According to GGA-PBEsol, LiY (space group Cmmm) has a mass density of 3.188 g cm⁻³, a mean nearest-neighbour (NN) spacing of 3.188 angstrom, an average distance from Li to its 12 nearest neighbors of 3.353 angstrom and an average distance from Y to its 12 nearest neighbors of 3.353 angstrom.
According to GGA-PBEsol, Cl6KRbZr (space group I-4) has a mass density of 2.768 g cm⁻³, a mean nearest-neighbour (NN) spacing of 2.646 angstrom, a lattice parameter along the a axis of 7.045 angstrom, a unit-cell parameter c of 10.36 angstrom, an average distance from K to its 8 nearest neighbors of 3.388 angstrom and an average distance from Rb to its 8 nearest neighbors of 3.435 angstrom.
According to r²SCAN, C2GeSi5Sn2 (space group Cm) has a mass density of 4.282 g cm⁻³, a mean nearest-neighbour (NN) spacing of 2.094 angstrom, a lattice parameter along the a axis of 12.34 angstrom, a lattice parameter b of 3.745 angstrom, a unit-cell parameter c of 9.092 angstrom and a ∠(a, c) of the conventional cell of 118.9 deg.
At the HSE06+D3 level, HfS4Se2TiZr (space group Cm) shows a mass density of 4.896 g cm⁻³, a mean nearest-neighbour (NN) spacing of 2.499 angstrom, a lattice parameter along the a axis of 18.68 angstrom, a lattice parameter b of 3.601 angstrom, a unit-cell parameter c of 6.087 angstrom and a ∠(a, c) of the conventional cell of 90.28 deg.
According to r²SCAN, BC3Cr8 (space group P422) has a mass density of 7.178 g cm⁻³, a mean nearest-neighbour (NN) spacing of 2.123 angstrom, a lattice parameter along the a axis of 4.955 angstrom, a unit-cell parameter c of 4.361 angstrom, an average distance from B to its 10 nearest neighbors of 2.165 angstrom and an average distance from C to its 10 nearest neighbors of 2.141 angstrom.
According to r²SCAN, PdNiPtSi2 (space group Pmc21) has a mass density of 10.44 g cm⁻³, a mean nearest-neighbour (NN) spacing of 2.403 angstrom, a lattice parameter along the a axis of 2.894 angstrom, a lattice parameter b of 6.839 angstrom, a unit-cell parameter c of 6.689 angstrom and an average distance from Ni to its 13 nearest neighbors of 2.651 angstrom.
According to HSE, In3GaSc2P6 (space group C222) has a mass density of 3.834 g cm⁻³, a mean nearest-neighbour (NN) spacing of 2.485 angstrom, a lattice parameter along the a axis of 5.858 angstrom, a lattice parameter b of 17.71 angstrom, a unit-cell parameter c of 5.761 angstrom and an average distance from Sc to its 4 nearest neighbors of 2.556 angstrom.
At the GGA-PBEsol level, NbO8Ta2Ti (space group Pmm2) shows a mass density of 5.104 g cm⁻³, a mean nearest-neighbour (NN) spacing of 1.917 angstrom, a lattice parameter along the a axis of 4.072 angstrom, a lattice parameter b of 6.652 angstrom, a unit-cell parameter c of 7.574 angstrom and an average distance from Ta to its 5 nearest neighbors of 1.965 angstrom.
According to GGA-PBEsol, Ba2La6Te3S5 (space group Imm2) has a mass density of 5.862 g cm⁻³, a mean nearest-neighbour (NN) spacing of 2.990 angstrom, a lattice parameter along the a axis of 8.691 angstrom, a lattice parameter b of 12.28 angstrom, a unit-cell parameter c of 8.763 angstrom and an average distance from Te to its 6 nearest neighbors of 3.129 angstrom.
At the r²SCAN level, CoFe6Mn3Ni6 (space group I4mm) shows a mass density of 8.074 g cm⁻³, a mean nearest-neighbour (NN) spacing of 2.485 angstrom, a lattice parameter along the a axis of 5.000 angstrom, a unit-cell parameter c of 14.99 angstrom, an average distance from Mn to its 12 nearest neighbors of 2.556 angstrom and an average distance from Co to its 12 nearest neighbors of 2.541 angstrom.
At the r²SCAN level, CrHf2N4Ti2 (space group Cm) shows a mass density of 9.146 g cm⁻³, a mean nearest-neighbour (NN) spacing of 2.079 angstrom, a lattice parameter along the a axis of 9.607 angstrom, a lattice parameter b of 4.407 angstrom, a unit-cell parameter c of 6.785 angstrom and a ∠(a, c) of the conventional cell of 134.9 deg.
According to GGA-PBEsol, Hf2PdS6 (space group P-1) has a mass density of 5.977 g cm⁻³, a mean nearest-neighbour (NN) spacing of 2.319 angstrom, a lattice parameter along the a axis of 3.393 angstrom, a lattice parameter b of 5.901 angstrom, a unit-cell parameter c of 9.787 angstrom and an average distance from Hf to its 7 nearest neighbors of 2.589 angstrom.
At the HSE level, Tl6AsPO8 (space group P3) shows a mass density of 6.721 g cm⁻³, a mean nearest-neighbour (NN) spacing of 1.955 angstrom, a lattice parameter along the a axis of 8.954 angstrom, a unit-cell parameter c of 5.196 angstrom, an average distance from P to its 4 nearest neighbors of 1.544 angstrom and an average distance from As to its 4 nearest neighbors of 1.701 angstrom.
At the r2SCAN+rVV10 level, MoReTe8VW (space group Cm) shows a mass density of 8.326 g cm⁻³, a mean nearest-neighbour (NN) spacing of 2.701 angstrom, a lattice parameter along the a axis of 28.94 angstrom, a lattice parameter b of 3.534 angstrom, a unit-cell parameter c of 6.136 angstrom and a ∠(a, c) of the conventional cell of 102.2 deg.
At the HSE level, In5N6Sc (space group Pmm2) shows a mass density of 6.353 g cm⁻³, a mean nearest-neighbour (NN) spacing of 2.138 angstrom, a lattice parameter along the a axis of 3.518 angstrom, a lattice parameter b of 10.53 angstrom, a unit-cell parameter c of 4.959 angstrom and an average distance from In to its 4 nearest neighbors of 2.160 angstrom.
According to r²SCAN, BiCoSbY6 (space group P-6) has a mass density of 6.220 g cm⁻³, a mean nearest-neighbour (NN) spacing of 3.059 angstrom, a lattice parameter along the a axis of 8.313 angstrom, a unit-cell parameter c of 4.118 angstrom, an average distance from Bi to its 9 nearest neighbors of 3.299 angstrom and an average distance from Sb to its 9 nearest neighbors of 3.245 angstrom.